Computed values

According to r2SCAN, Ti3SiC2 (space group P63/mmc) has a vibrational free energy (50 K) of 73 meV/atom, a vibrational free energy (100 K) of 72 meV/atom, a vibrational free energy (200 K) of 65 meV/atom, a vibrational free energy (298 K) of 52 meV/atom, a vibrational free energy (600 K) of -23 meV/atom and a vibrational free energy (1000 K) of -177 meV/atom.

According to r2SCAN, tetragonal CuGa₅S₈ (space group P4̄2m) has an energy above hull of 6 meV/atom, a cohesive energy of 3.76 eV/atom and a density of 3.85 g/cm³.

According to r²SCAN + spin-orbit coupling, conduction electrons in orthorhombic Ba₂Ta₂O₇ (space group Imma) has a highest power factor over relaxation time (with a coefficient of at least 100 microvolt per K, 300 K) of 3.5 ×10¹⁰ W/(m K² s).

At the r2SCAN level, zircon-type YVO₄ shows an isochoric specific heat at 298 K of 0.542 J/(g K).